- Cu4AgAs3S4 in Pm, at p = 2 GPa: DFT (PBE) near-Fermi-level density of states (DOS, window half-width ≈ 0.4 eV) 0.310 states/eV per atom